Simulation summary

Compound; System; Theory; Remark; Segregation energy from the same sort of site in bulk CuAl2 (negative if bound) (most stable site) [eV]
P substituting for Cu at the Σ5 (310)[001] symmetric tilt grain boundary in θ-CuAl2; with 1.1 solute atoms per square nanometre; PBEsol; "not checked against measurements; may include another fault beside the boundary"; -0.33